PBEsol predicts that Tiᵢ× in N3 O1 Ti8 (C2/m) (36-atom cell, from the pure elements) has a formation energy of 4.85 eV.